## polar orthorhombic (Pca21) ZrO2, (111) film at -3% biaxial strain
r2SCAN+rVV10 results
remark: not checked against measurements
mean static permittivity (at fixed strain): 23.7
static permittivity normal to the film (at fixed strain): 25.4
mean optical permittivity: 5.08
static permittivity along the long axis a (at fixed strain): 19.9
static permittivity along b (at fixed strain): 24.2
static permittivity along the polar axis c (at fixed strain): 27.1

## monoclinic (P21/c) HfO2 with Yb on 12.5% of the cation sites and compensating vacancies on 3.12% of the O sites, stress-free, one quasi-random Hf28Yb4O62 cell
PBEsol results
mean static permittivity (at fixed strain): 17.4
lowest principal static permittivity (at fixed strain): 14.8
middle principal static permittivity (at fixed strain): 17.8
highest principal static permittivity (at fixed strain): 19.5

## P21/c Hf0.5Zr0.5O2 co-doped with 12.5% La and 6.25% Ce on the cation sublattice, charge-compensated by vacancies on 3.12% of O sites, cell and ions relaxed to zero stress, single Hf13Zr13La4Ce2O62 SQS cell
PBEsol results
mean static permittivity (at fixed strain): 21.6
lowest principal static permittivity (at fixed strain): 18.9
middle principal static permittivity (at fixed strain): 22.0
highest principal static permittivity (at fixed strain): 23.9

## Hf0.5Zr0.5O2 with the monoclinic P21/c structure and dual cation substitution by Al (3.12%) and Ta (3.12%), cell and ions relaxed to zero stress, single Hf15Zr15AlTaO64 SQS cell
r2SCAN+rVV10 results
mean static permittivity (at fixed strain): 18.8
lowest principal static permittivity (at fixed strain): 15.4
middle principal static permittivity (at fixed strain): 19.7
highest principal static permittivity (at fixed strain): 21.3

## RP-structured Ca3Ti2O7, (001) film at +2% biaxial strain, space group Cmc21, the ideal Ruddlesden-Popper cell's axes a ≤ b, single domain at 0 K and fixed strain
LDA results
remark: the same calculation in r2SCAN+rVV10 missed its lab check; the cell is polar, so this may be a frozen ferroelectric's response
mean static permittivity: 50.5
static permittivity normal to the film: 22.0
static permittivity along a: 64.7
static permittivity along b: 64.7
static permittivity along c: 22.0

## rutile TiO2/GeO2 (101) superlattice, repeated bilayer of 1 and 1 cation planes, free of stress, P21/c structure, ideal rutile basis, constant-strain monodomain values at 0 K
r2SCAN+rVV10 with PBEsol's Born charges and ε∞ results
remark: this method missed its lab check; undoped rutile TiO2 comes out much too soft
mean static permittivity: 108
static permittivity normal to the layers: 40.4
static permittivity along a: 141
static permittivity along b: 139
static permittivity along c: 45.0

## SrTiO3 (perovskite, 8 f.u.) with Ta-for-Ti substitution (×2) and Sr vacancy (×1), most stable configuration found, fully relaxed, P2 symmetry, pseudocubic a ≤ b ≤ c, clamped single-domain values at 0 K
PBEsol results
remark: the same calculation in r2SCAN+rVV10 missed its lab check; a very soft mode makes the permittivity uncertain along one axis; the cell is polar, so this may be a frozen ferroelectric's response; omits the quantum motion that keeps real SrTiO3 non-polar
mean static permittivity: 261
static permittivity along a: 347
static permittivity along b: 377
static permittivity along c: 59.5

## RP-structured Ca2TiO4, (001) film at -2% biaxial strain, space group Pbca, the ideal Ruddlesden-Popper cell's axes a ≤ b, single domain at 0 K and fixed strain
PBEsol results
remark: the same calculation in r2SCAN+rVV10 missed its lab check
mean static permittivity: 52.1
static permittivity normal to the film: 20.0
static permittivity along a: 68.2
static permittivity along b: 68.2
static permittivity along c: 20.0

## perovskite SrTiO3 with 1 Hf for Ti in 8 formula units, stress-free, space group R3, pseudocubic axes a ≤ b ≤ c, single domain at 0 K and fixed strain
r2SCAN+rVV10 with PBEsol's Born charges and ε∞ results
remark: this method missed its lab check; the cell is polar, so this may be a frozen ferroelectric's response; omits the quantum motion that keeps real SrTiO3 non-polar
mean static permittivity: 111
static permittivity along a: 111
static permittivity along b: 111
static permittivity along c: 111

## perovskite-type CaHfO3, (110) thin film, 0% in-plane biaxial strain, P-1, pseudocubic setting with a ≤ b, single domain, clamped cell, 0 K
r2SCAN+rVV10 with PBEsol's Born charges and ε∞ results
remark: not checked against measurements
mean static permittivity: 28.5
static permittivity normal to the film: 31.5
static permittivity along a: 37.8
static permittivity along b: 24.0
static permittivity along c: 23.7

## rutile TiO2, (100) film strained 50% of the way to the lattice of MoO2, space group Pnnm, the ideal rutile cell's axes, single domain at 0 K and fixed strain
LDA results
remark: the same calculation in r2SCAN+rVV10 missed its lab check; undoped rutile TiO2 comes out much too soft
mean static permittivity: 181
static permittivity normal to the film: 132
static permittivity along a: 132
static permittivity along b: 198
static permittivity along c: 212

## monoclinic (P21/c) ZrO2 with Sn on 18.8% of the cation sites, stress-free, one quasi-random Zr26Sn6O64 cell
r2SCAN+rVV10 results
mean static permittivity (at fixed strain): 19.7
lowest principal static permittivity (at fixed strain): 15.7
middle principal static permittivity (at fixed strain): 20.0
highest principal static permittivity (at fixed strain): 23.5

## P21/c HfO2 co-doped with 12.5% Gd and 6.25% Ge on the cation sublattice, charge-compensated by vacancies on 3.12% of O sites, cell and ions relaxed to zero stress, single Hf26Gd4Ge2O62 SQS cell
PBEsol results
remark: a more distorted form of the stress-free monoclinic phase is lower
mean static permittivity (at fixed strain): 18.0
lowest principal static permittivity (at fixed strain): 15.7
middle principal static permittivity (at fixed strain): 18.3
highest principal static permittivity (at fixed strain): 20.0

## Y-substituted m-phase Hf0.5Zr0.5O2 (P21/c) with an Y cation fraction of 12.5% and a compensating O-vacancy fraction of 3.12%, in-plane lattice fixed to the polar phase's (001) plane at -2% biaxial strain, most stable orientation of this phase, one Hf14Zr14Y4O62 special quasirandom structure
r2SCAN+rVV10 results
remark: not checked against measurements
mean static permittivity (at fixed strain): 17.4
static permittivity normal to the film (at fixed strain, with its long axis along the film's normal and its twofold axis in the film's plane): 15.5
mean optical permittivity: 4.61
lowest principal static permittivity (at fixed strain): 15.3
middle principal static permittivity (at fixed strain): 17.9
highest principal static permittivity (at fixed strain): 18.9

## perovskite BaTiO3 with 6 Zr for Ti in 8 formula units, one quasi-random cell, stress-free, space group Cmc21, pseudocubic axes a ≤ b ≤ c, single domain at 0 K and fixed strain
PBEsol results
remark: the same calculation in r2SCAN+rVV10 missed its lab check; the cell is polar, so this may be a frozen ferroelectric's response
mean static permittivity: 105
static permittivity along a: 134
static permittivity along b: 134
static permittivity along c: 48.0

## rutile TiO2 with 2 Al for Ti and 1 O vacancy in 16 formula units, lowest arrangement found, (001) film at 0% biaxial strain, space group Cm, the ideal rutile cell's axes a ≤ b, single domain at 0 K and fixed strain
PBEsol results
remark: the same calculation in r2SCAN+rVV10 missed its lab check; functionals disagree over twofold along one direction; functionals disagree on whether it's polar; the cell is polar, so this may be a frozen ferroelectric's response; undoped rutile TiO2 comes out much too soft
mean static permittivity: 169
static permittivity normal to the film: 279
static permittivity along a: 114
static permittivity along b: 114
static permittivity along c: 279

## polar Pca2₁ phase of Hf0.5Zr0.5O2 with 12.5 cat.% La and 12.5 cat.% Ta, cell and ions relaxed to zero stress, single Hf12Zr12La4Ta4O64 SQS cell
LDA results
mean static permittivity (at fixed strain): 30.5
static permittivity along the long axis a (at fixed strain): 23.0
static permittivity along b (at fixed strain): 30.2
static permittivity along the polar axis c (at fixed strain): 38.4

## tetragonal (P42/nmc) ZrO2 with Ti on 6.25% of the cation sites, clamped to the polar phase's (111) plane at +3% biaxial strain, in its own lowest orientation, one quasi-random Zr30Ti2O64 cell
r2SCAN+rVV10 results
remark: this method missed its lab check; the tetragonal cell is distorted, and is tetragonal only on average
mean static permittivity (at fixed strain): 46.4
static permittivity normal to the film (at fixed strain, with its fourfold axis at about 55° to the film's normal): 29.4
lowest principal static permittivity (at fixed strain): 18.6
middle principal static permittivity (at fixed strain): 35.9
highest principal static permittivity (at fixed strain): 84.8

## Dy-doped anatase TiO2 with 2 Dy substituting for Ti and 1 oxygen vacancy per 8 formula units, most stable of the configurations tested, unstressed P1 structure, axes as in ideal anatase with a ≤ b, single-domain constant-strain values at 0 K
PBEsol results
remark: the same calculation in r2SCAN+rVV10 missed its lab check; the anatase cell is probably only metastable; the anatase cell is partly reconstructed
mean static permittivity: 21.7
static permittivity along a: 18.5
static permittivity along b: 25.0
static permittivity along c: 21.6

## P21/c monoclinic HfO2 with cation-site Nb (6.25%) and anion-site N (3.12%), cell and ions relaxed to zero stress, single Hf30Nb2O62N2 SQS cell
r2SCAN results
mean static permittivity (at fixed strain): 18.7
lowest principal static permittivity (at fixed strain): 14.9
middle principal static permittivity (at fixed strain): 19.9
highest principal static permittivity (at fixed strain): 21.2

## Sc-substituted m-phase ZrO2 (P21/c) with a Sc cation fraction of 6.25% and a compensating O-vacancy fraction of 1.56%, in-plane lattice fixed to the polar phase's (111) plane at +1% biaxial strain, most stable orientation of this phase, one Zr30Sc2O63 special quasirandom structure
r2SCAN+rVV10 results
remark: not checked against measurements
mean static permittivity (at fixed strain): 21.0
static permittivity normal to the film (at fixed strain, with its long axis at about 55° to the film's normal, its twofold axis at about 55° to the film's normal and the normal within its obtuse angle): 22.2
mean optical permittivity: 5.01
lowest principal static permittivity (at fixed strain): 19.2
middle principal static permittivity (at fixed strain): 21.4
highest principal static permittivity (at fixed strain): 22.5

## m-phase (P21/c) ZrO2 containing 6.25 at.% Sr on a cation basis and compensating V_O on 3.12% of the O sites, with Sr successively filling adjacent cation planes parallel to (001) of the polar phase, Zr30Sr2O62 supercell, zero stress
r2SCAN results
mean static permittivity (at fixed strain): 19.9
lowest principal static permittivity (at fixed strain): 17.3
middle principal static permittivity (at fixed strain): 20.5
highest principal static permittivity (at fixed strain): 22.0

## monoclinic (P21/c) HfO2 with Bi on 12.5% of the cation sites and compensating vacancies on 3.12% of the O sites, stress-free, one quasi-random Hf28Bi4O62 cell
HSE06 results
mean static permittivity (at fixed strain): 19.6
lowest principal static permittivity (at fixed strain): 16.4
middle principal static permittivity (at fixed strain): 19.7
highest principal static permittivity (at fixed strain): 22.8

## t-ZrO2 (space group P42/nmc) with 3.12% Si on cation sites and 3.12% uncompensated V_O per O site, cell and ions relaxed to zero stress, single Zr31SiO62 SQS cell
PBEsol results
remark: the same calculation in r2SCAN+rVV10 missed its lab check
mean static permittivity (at fixed strain): 41.8
lowest principal static permittivity (at fixed strain): 22.7
middle principal static permittivity (at fixed strain): 50.7
highest principal static permittivity (at fixed strain): 51.9